Calculated properties

In2PSb (space group P3m1), Sn substituting for P, 1 in 9 by r2SCAN => DOS within ~0.4 eV of E_F 0.162 states/eV per atom
tetragonal La2PtN2 (space group I4/mmm), P_N center, 1 in every 10 substituted by HSE12 => theoretical widest band gap in the vicinity of the Fermi level 0.233 eV, theoretical E_gap (HOMO-LUMO) 0.233 eV
AuCu4 (space group Immm), neutral Au-on-Cu antisite (next to 1 Au and 11 Cu), 35-atom cell by r2SCAN => mean outward NN displacement Δr around the defect 0.066 Å, maximum displacement of a host atom from its unrelaxed position 0.090 Å
tetragonal RhPtAg (space group P4/nmm), Ni_Pt center, 25% Ni-doped by WC => DOS within ~0.4 eV of E_F 1.041 states/eV per atom
Sc3Co8Sn (space group P3m1) by PBEsol => DOS within ~0.4 eV of E_F 1.205 states/eV per atom, electron spin polarization in an energy window around E_F -34.22 %, largest single-site spin moment (m_max) 0.987 μ_B
trigonal La3Pd2CuAl3 (space group P31m), Y_La center, 1 in every 9 substituted by HSE06 (remark: doubtful: it includes the strain energy of another functional's geometry) => substitution energy E_sub -0.16 eV
cubic RhPd3 (space group Pm-3m) by r2SCAN => lattice parameter a 3.880 Å
SnSSe (space group C2/m), sheet, 1 layer by rVV10 => energy of cleavage 0.36 J/m²
(010)-oriented orthorhombic Au2ZnAl2 surface (space group Pmmn), film 10.8 angstroms in thickness by HSE06 (remark: doubtful) => DOS within ~0.2 eV of E_F 0.220 states/eV per atom
monoclinic Hf2Ta4C5 (space group C2/m), N_C center (next to 6 Hf), 1 in every 15 substituted by HSE06 => DOS within ~0.4 eV of E_F 0.217 states/eV per atom
(001)-oriented orthorhombic Fe2Pd6Cu surface (space group Fmmm), film 11.6 angstroms in thickness by PBEsol => DOS within ~0.2 eV of E_F 0.787 states/eV per atom, electron spin polarization in an energy window around E_F -61.87 %, largest single-site spin moment (m_max) 3.378 μ_B
Sc3Rh (space group Pnma), (100) surface, 9.8 Å film by PBEsol => workfunction 3.35 eV
orthorhombic Ba2SrPd (space group Immm) by r2SCAN (remark: doubtful) => ⟨v_F⟩ 2.931 10⁵ m/s
rhombohedral IrRh4 (space group R-3m), Ag_Rh center (next to 3 Ir and 9 Rh), 1 in every 28 substituted by optPBE-vdW => DOS within ~0.4 eV of E_F 1.320 states/eV per atom
(010)-oriented monoclinic Li3OsO4 surface (space group C2/m), film 7.2 angstroms in thickness by HSE06 (remark: not the ground state) => DOS within ~0.2 eV of E_F 0.153 states/eV per atom, electron spin polarization in an energy window around E_F -11.26 %, largest single-site spin moment (m_max) 1.368 μ_B
cubic Cs2UBr6 (space group Fm-3m) by r2SCAN => largest single-site spin moment (m_max) 2.136 μ_B